Computed values

When the aqueous equilibrium [WO2F3(OH)]²⁻ + HF ⇌ [WO2F4]²⁻ + H2O is calculated with PBE0-D3(BJ)/SMD//B3LYP-D4 with 12 explicit outer waters (remark: not checked against measurements, and ωB97M-V/SMD's mean absolute error on binding constants is 1.8 log units), the base-10 logarithm of the equilibrium constant at 25 °C is 3.6.
We ran LC-ωPBE-D3(BJ)/SMD//B3LYP-D4 with no outer waters on the reaction [MoO2(OH)2(H2O)] + C2H4O2 ⇌ [MoO2(C2H3O2)(OH)(H2O)2] in aqueous solution (ligand, in any protonation state: acetate) (remark: not checked against measurements, and ωB97M-V/SMD's mean absolute error on binding constants is 8.1 log units) and found that its base-10 logarithm of the equilibrium constant at 25 °C is -2.0.
We ran DLPNO-CCSD(T)/CBS//B3LYP-D4 plus ωB97M-V/SMD solvation with no outer waters on the aqueous equilibrium [MoO2F2(OH)]⁻ + HF ⇌ [MoO2F3(H2O)]⁻ (remark: not checked against measurements, and ωB97M-V/SMD's mean absolute error on binding constants is 8.1 log units) and found that its base-10 logarithm of the equilibrium constant at 25 °C is 5.9.
We ran ωB97M-V/C-PCM//B3LYP-D4 with no outer waters on the aqueous-phase ligand exchange between [MoO2(OH)2(H2O)] and H2O2 yielding [MoO2(O2)(H2O)2] + H2O (ligand, in any protonation state: peroxide) (remark: not checked against measurements, and ωB97M-V/SMD's mean absolute error on binding constants is 8.1 log units) and found that its base-10 logarithm of the equilibrium constant at 25 °C is -0.7.
When TaO(OH)3(H2O)2(aq) + H⁺ + CH3O3S⁻ = Ta(CH3O3S)(OH)4(H2O)(aq) + H2O (ligand, in any protonation state: methanesulfonate) is calculated with LC-ωPBE-D3(BJ)/SMD//B3LYP-D4 with no outer waters and a literature proton hydration energy (remark: not checked against measurements, and ωB97M-V/SMD's mean absolute error on binding constants is 8.1 log units), the base-10 logarithm of the equilibrium constant at 25 °C is 6.7.
We ran PBE0-D3(BJ)/SMD//B3LYP-D4 with no outer waters on the reaction [Ti(OH)4(H2O)2] + C9H7NO ⇌ [Ti(C9H6NO)(OH)3(H2O)] + 2 H2O in aqueous solution (ligand, in any protonation state: 8-hydroxyquinolinate) (remark: not checked against measurements, and ωB97M-V/SMD's mean absolute error on binding constants is 8.1 log units) and found that its base-10 logarithm of the equilibrium constant at 25 °C is 9.9.
We ran LC-ωPBE-D3(BJ)/SMD//B3LYP-D4 with no outer waters on the ligand-exchange equilibrium [VO2(OH)2]⁻ + C4H6O6 ⇌ [VO2(C4H4O6)(H2O)]⁻ + H2O in water (ligand, in any protonation state: L-tartrate) (remark: not checked against measurements, and ωB97M-V/SMD's mean absolute error on binding constants is 8.1 log units) and found that its base-10 logarithm of the equilibrium constant at 25 °C is 2.6.
When the aqueous equilibrium [TaO(OH)3(H2O)2] + HSO3⁻ + H⁺ ⇌ [Ta(SO3)(OH)3(H2O)] + 2 H2O (ligand, in any protonation state: sulfite) is calculated with ωB97M-V/SMD//B3LYP-D4 with 12 explicit outer waters (remark: not checked against measurements, and ωB97M-V/SMD's mean absolute error on binding constants is 1.8 log units), the base-10 logarithm of the equilibrium constant at 25 °C is 5.7 and the standard reaction Gibbs energy at 25 °C is -32.5 kJ/mol.
We ran ωB97M-V/SMD//B3LYP-D4 with 12 explicit outer waters on the solution-phase reaction HF + [MoO3F(OH)(H2O)]²⁻ → H2O + [MoO3F2(H2O)]²⁻ (solvent: water) (remark: not checked against measurements, and ωB97M-V/SMD's mean absolute error on binding constants is 1.8 log units) and found that its base-10 logarithm of the equilibrium constant at 25 °C is 7.5 and its standard reaction Gibbs energy at 25 °C is -42.6 kJ/mol.
We ran ωB97M-V/SMD//B3LYP-D4 with 12 explicit outer waters on [Hf(OH)2(H2O)6]²⁺ + C6H6O2 = [Hf(C6H5O2)(OH)(H2O)5]²⁺ + 2 H2O (aqueous) (ligand, in any protonation state: catecholate) (remark: not checked against measurements, and ωB97M-V/SMD's mean absolute error on binding constants is 1.8 log units) and found that its base-10 logarithm of the equilibrium constant at 25 °C is 3.5 and its standard reaction Gibbs energy at 25 °C is -19.7 kJ/mol.
When the aqueous-phase addition reaction [WO3F(OH)]²⁻ + HF → [WO2F2(OH)2]²⁻ is calculated with PBE0-D3(BJ)/SMD//B3LYP-D4 with no outer waters (remark: not checked against measurements, and ωB97M-V/SMD's mean absolute error on binding constants is 8.1 log units), the base-10 logarithm of the equilibrium constant at 25 °C is 7.1.
We ran ωB97M-V/C-PCM//B3LYP-D4 with no outer waters and a literature proton hydration energy on the formation of [SnCl(OH)3(H2O)2] and H2O from [Sn(OH)4(H2O)2], Cl⁻ and H⁺ in aqueous solution (remark: not checked against measurements, and ωB97M-V/SMD's mean absolute error on binding constants is 8.1 log units) and found that its base-10 logarithm of the equilibrium constant at 25 °C is 6.3.
We ran r²SCAN-D4/SMD//B3LYP-D4 with 12 explicit outer waters on the reaction [Hf(C3H2O4)(OH)2(H2O)4] + C3H4O4 ⇌ [Hf(C3H2O4)2(H2O)3] + 3 H2O in aqueous solution (ligand, in any protonation state: malonate) (remark: not checked against measurements, and ωB97M-V/SMD's mean absolute error on binding constants is 1.8 log units) and found that its base-10 logarithm of the equilibrium constant at 25 °C is 9.7.
When the aqueous-phase ligand exchange between [Sn(OH)4(H2O)2] and H4SiO4 yielding [Sn(H3SiO4)(OH)3(H2O)2] + H2O (ligand, in any protonation state: silicate) is calculated with LC-ωPBE-D3(BJ)/SMD//B3LYP-D4 with no outer waters (remark: not checked against measurements, and ωB97M-V/SMD's mean absolute error on binding constants is 8.1 log units), the base-10 logarithm of the equilibrium constant at 25 °C is 2.1.
We ran PBE0-D3(BJ)/SMD//B3LYP-D4 with 12 explicit outer waters on the formation of [TaBr(OH)4(H2O)] and H2O from [TaO(OH)3(H2O)2], Br⁻ and H⁺ in aqueous solution (remark: not checked against measurements, and ωB97M-V/SMD's mean absolute error on binding constants is 1.8 log units) and found that its base-10 logarithm of the equilibrium constant at 25 °C is -4.0.
When the aqueous equilibrium [MoO3(OH)]⁻ + C2H2O4 ⇌ [MoO2(C2O4)(OH)(H2O)]⁻ (ligand, in any protonation state: oxalate) is calculated with PBE0-D3(BJ)/SMD//B3LYP-D4 with no outer waters (remark: not checked against measurements, and ωB97M-V/SMD's mean absolute error on binding constants is 8.1 log units), the base-10 logarithm of the equilibrium constant at 25 °C is 5.8.
We ran r²SCAN-D4/SMD//B3LYP-D4 with 12 explicit outer waters on the aqueous equilibrium [SbF3(OH)]⁻ + HF ⇌ [SbF4(H2O)]⁻ (remark: not checked against measurements, and ωB97M-V/SMD's mean absolute error on binding constants is 1.8 log units) and found that its base-10 logarithm of the equilibrium constant at 25 °C is 5.7.
We ran PBE0-D3(BJ)/SMD//B3LYP-D4 with no outer waters on the reaction [Zr(OH)4(H2O)2] + C5H8O2 ⇌ [Zr(C5H7O2)(OH)3(H2O)] + 2 H2O in aqueous solution (ligand, in any protonation state: acetylacetonate) (remark: not checked against measurements, and ωB97M-V/SMD's mean absolute error on binding constants is 8.1 log units) and found that its base-10 logarithm of the equilibrium constant at 25 °C is 9.7.
When the aqueous equilibrium [SbCl3(OH)]⁻ + Cl⁻ + H⁺ ⇌ [SbCl4(H2O)]⁻ is calculated with LC-ωPBE-D3(BJ)/SMD//B3LYP-D4 with no outer waters and a literature proton hydration energy (remark: not checked against measurements, and ωB97M-V/SMD's mean absolute error on binding constants is 8.1 log units), the base-10 logarithm of the equilibrium constant at 25 °C is 4.9.
We ran ωB97M-V/SMD//B3LYP-D4 with no outer waters on VO2(H2O)4+ + H3PO4 = VO2(H3PO4)(H2O)3+ + H2O (aqueous) (ligand, in any protonation state: phosphate) (remark: not checked against measurements, and ωB97M-V/SMD's mean absolute error on binding constants is 8.1 log units) and found that its base-10 logarithm of the equilibrium constant at 25 °C is 0.9 and its standard reaction Gibbs energy at 25 °C is -5.1 kJ/mol.
When the aqueous-phase conversion of [Ge(OH)6]²⁻ to [Ge(C2O4)(OH)4]²⁻ with uptake of one C2H2O4 and release of 2 H2O (ligand, in any protonation state: oxalate) is calculated with LC-ωPBE-D3(BJ)/SMD//B3LYP-D4 with no outer waters (remark: not checked against measurements, and ωB97M-V/SMD's mean absolute error on binding constants is 8.1 log units), the base-10 logarithm of the equilibrium constant at 25 °C is 27.3.
We ran DLPNO-CCSD(T)/CBS//B3LYP-D4 plus ωB97M-V/SMD solvation with no outer waters on the reaction [Ti(OH)4(H2O)2] + C4H7NO4 ⇌ [Ti(C4H6NO4)(OH)3(H2O)] + 2 H2O in aqueous solution (ligand, in any protonation state: L-aspartate) (remark: not checked against measurements, and ωB97M-V/SMD's mean absolute error on binding constants is 8.1 log units) and found that its base-10 logarithm of the equilibrium constant at 25 °C is 7.9.
When the aqueous equilibrium [ZrCl3(OH)(H2O)2] + Cl⁻ + H⁺ ⇌ [ZrCl4(H2O)2] + H2O is calculated with r²SCAN-D4/SMD//B3LYP-D4 with 12 explicit outer waters (remark: not checked against measurements, and ωB97M-V/SMD's mean absolute error on binding constants is 1.8 log units), the base-10 logarithm of the equilibrium constant at 25 °C is -6.6.
We ran r²SCAN-D4/SMD//B3LYP-D4 with 12 explicit outer waters on the aqueous equilibrium [B(OH)4]⁻ + HF ⇌ [BF(OH)3]⁻ + H2O (remark: not checked against measurements, and ωB97M-V/SMD's mean absolute error on binding constants is 1.8 log units) and found that its base-10 logarithm of the equilibrium constant at 25 °C is 4.5.